Computed values

trigonal WV$_4$CN$_4$ (P3m1)
functional: GGA-PBE
density of states within about 0.2 eV of the Fermi level: 0.303 states/eV per atom

orthorhombic ZrHf$_4$C$_2$N$_3$ (Imm2), biaxial ε$_∥$ = -1%, (001) plane
functional: PBE+SOC
density of states within about 0.2 eV of the Fermi level: 0.267 states/eV per atom

orthorhombic RhRu$_2$ (Cmcm), uniaxial strain ε = -2.4% along [100]
functional: PW91
density of states within about 0.2 eV of the Fermi level: 0.880 states/eV per atom

orthorhombic Al$_2$CuAgNi$_2$ (Amm2), (001)-plane biaxial strain: +3.6%, cell clamped out of plane
functional: TPSS
density of states within about 0.2 eV of the Fermi level: 0.414 states/eV per atom